Computed values

## amorphous InGaZnO4 of low density (4.75 g/cm³), In atom (with a share of the trapped electrons; neighbours O at 2.13, 2.13 and 2.22 Å; nearest metal Zn at 2.64 Å; 1.95 Å from the defect) at an O vacancy holding one H (charge -1; as H on metal; the missing O was bonded to 1 In, 1 Ga and 1 Zn; nearest metals In at 2.0 Å, Zn at 2.0 Å, Ga at 2.0 Å, Ga at 3.0 Å and Zn at 3.7 Å)
r2SCAN results
remark: such values missed their lab check, which had only other elements; a learned potential made the glass; it may ionize in a larger cell; metals trap two of the electrons, and in HSE06 such forms are almost never as stable as charge +1
¹¹⁵In quadrupolar coupling constant C_Q: -289 MHz
EFG tensor asymmetry: 0.42

## amorphous multicomponent oxide with In, Ga and Zn cations in a mole ratio of 3:1:1, In atom (bonded to 5 O; to 6 O without the defect; 2.01 Å from the defect) at an O vacancy (charge 0; the missing O was bonded to 3 In; nearest metals In at 1.9 Å, In at 1.9 Å, In at 2.0 Å, Ga at 3.5 Å and In at 3.8 Å)
HSE06 on r2SCAN geometries results
remark: such values missed their lab check, which had only other elements; a learned potential made the glass; the sign means little, as η is near 1
¹¹⁵In quadrupolar coupling constant C_Q: -143 MHz

## amorphous multicomponent oxide with In, Ga and Zn cations in a mole ratio of 3:1:2, In atom (bonded to 5 O; 3.38 Å from the defect) at an O vacancy (charge +2; the missing O was bonded to 3 In and 1 Zn; nearest metals In at 2.4 Å, In at 2.4 Å, In at 2.4 Å, Zn at 2.9 Å and In at 3.2 Å)
r2SCAN results
remark: such values missed their lab check, which had only other elements; a learned potential made the glass
¹¹⁵In quadrupolar coupling constant C_Q: 158 MHz
EFG tensor asymmetry: 0.47

## amorphous multicomponent oxide with In, Ga and Zn cations in a mole ratio of 4:1:1, In atom (bonded to 6 O; 3.78 Å from the defect) at interstitial H (charge +1; as a hydroxyl; nearest metals Zn at 2.5 Å, In at 2.6 Å, Ga at 2.6 Å, In at 2.7 Å and In at 3.0 Å)
LAK on r2SCAN geometries results
remark: such values missed their lab check, which had only other elements; a learned potential made the glass
¹¹⁵In quadrupolar coupling constant C_Q: -257 MHz

## amorphous multicomponent oxide with In, Ga and Zn cations in a mole ratio of 2:2:1, In atom (with a share of the trapped electrons; neighbours O at 2.14, 2.17 and 2.20 Å; nearest metal Ga at 2.71 Å; 5.78 Å from the defect) at interstitial H (charge -1; as a hydroxyl; nearest metals Zn at 2.5 Å, In at 2.7 Å, Zn at 2.7 Å, In at 3.0 Å and Ga at 3.1 Å)
HSE06 on r2SCAN geometries results
remark: such values missed their lab check, which had only other elements; a learned potential made the glass; metals trap two of the electrons, and in HSE06 such forms are almost never as stable as charge +1
¹¹⁵In quadrupolar coupling constant C_Q: -352 MHz
EFG tensor asymmetry: 0.29

## amorphous In-Zn-O with In:Zn = 1:1, In atom (bonded to 6 O at 2.07 to 2.31 Å) (the lower in coupling of 2 such), quenched sample no. 2, free of defects
r2SCAN with semicore states results
remark: such values missed their lab check, which had only other elements; a learned potential made the glass; the sign means little, as η is near 1
¹¹⁵In quadrupolar coupling constant C_Q: 239 MHz

## In2O3 (amorphous), In atom (bonded to 6 O at 2.08 to 2.54 Å), quenched sample no. 1, free of defects
r2SCAN with semicore states results
remark: such values missed their lab check, which had only other elements; a learned potential made the glass; the sign means little, as η is near 1
¹¹⁵In quadrupolar coupling constant C_Q: -144 MHz

## amorphous multicomponent oxide with In, Ga and Zn cations in a mole ratio of 2:1:1, In atom (bonded to 5 O at 2.07 to 2.32 Å) (the higher in coupling of 2 such), quenched sample no. 7, free of defects
LAK on r2SCAN geometries results
remark: such values missed their lab check, which had only other elements; a learned potential made the glass; the sign means little, as η is near 1
¹¹⁵In quadrupolar coupling constant C_Q: 85 MHz

## amorphous In-Ga-Zn oxide (In:Ga:Zn = 10:1:1), In atom (bonded to 5 O; 2.86 Å from the defect) at interstitial H (charge -1; as a hydroxyl; nearest metals Zn at 2.3 Å, Ga at 2.4 Å, In at 2.6 Å, In at 2.6 Å and In at 2.9 Å)
r2SCAN results
remark: such values missed their lab check, which had only other elements; a learned potential made the glass; it may ionize in a larger cell; metals trap two of the electrons, and in HSE06 such forms are almost never as stable as charge +1; includes a lasting rearrangement of the glass
¹¹⁵In quadrupolar coupling constant C_Q: 203 MHz
EFG tensor asymmetry: 0.51

## amorphous In-Ga-Zn oxide (In:Ga:Zn = 4:2:3), In atom (bonded to 5 O; 3.87 Å from the defect) at an O vacancy (charge 0; the missing O was bonded to 2 In, 1 Ga and 1 Zn; nearest metals In at 1.7 Å, Zn at 1.9 Å, In at 2.5 Å, Ga at 2.6 Å and Zn at 3.5 Å)
LAK on r2SCAN geometries results
remark: such values missed their lab check, which had only other elements; a learned potential made the glass; it may ionize in a larger cell
¹¹⁵In quadrupolar coupling constant C_Q: -258 MHz

## amorphous In-Ga-Zn oxide (In:Ga:Zn = 5:1:6), In atom (neighbours O at 2.12, 2.18, 2.24, 2.26 and 2.30 Å; H at 1.85 Å; nearest metal In at 3.09 Å; 1.85 Å from the defect) at an O vacancy holding one H (charge +1; as H on metal; the missing O was bonded to 3 In; nearest metals In at 2.1 Å, In at 2.3 Å, In at 2.6 Å, In at 2.9 Å and In at 3.3 Å)
r2SCAN results
remark: such values missed their lab check, which had only other elements; a learned potential made the glass
¹¹⁵In quadrupolar coupling constant C_Q: 199 MHz
EFG tensor asymmetry: 0.22

## amorphous multicomponent oxide with In, Ga and Zn cations in a mole ratio of 5:1:3, In atom (with a share of the trapped electrons; neighbours O at 2.22, 2.27, 2.29, 2.31 and 2.31 Å; nearest metal Zn at 2.68 Å; 4.77 Å from the defect) at interstitial H (charge -1; as a hydroxyl; nearest metals Zn at 2.4 Å, Zn at 2.4 Å, In at 2.7 Å, In at 2.7 Å and Ga at 2.7 Å)
r2SCAN results
remark: such values missed their lab check, which had only other elements; a learned potential made the glass; it may ionize in a larger cell; metals trap two of the electrons, and in HSE06 such forms are almost never as stable as charge +1
¹¹⁵In quadrupolar coupling constant C_Q: 224 MHz
EFG tensor asymmetry: 0.73

## amorphous In-Ga-Zn oxide (In:Ga:Zn = 1:3:2), In atom (bonded to 5 O; 3.19 Å from the defect) at interstitial H (charge -1; as a hydroxyl; nearest metals Ga at 2.4 Å, Zn at 2.7 Å, Ga at 2.9 Å, In at 3.1 Å and In at 3.2 Å)
r2SCAN results
remark: such values missed their lab check, which had only other elements; a learned potential made the glass; metals trap two of the electrons, and in HSE06 such forms are almost never as stable as charge +1; includes a lasting rearrangement of the glass
¹¹⁵In quadrupolar coupling constant C_Q: -118 MHz
EFG tensor asymmetry: 0.83

## amorphous In-Ga-O with In:Ga = 1:1, In atom (bonded to 5 O at 2.04 to 2.24 Å), quenched sample no. 2, free of defects
r2SCAN results
remark: such values missed their lab check, which had only other elements; a learned potential made the glass
¹¹⁵In quadrupolar coupling constant C_Q: -222 MHz
EFG tensor asymmetry: 0.55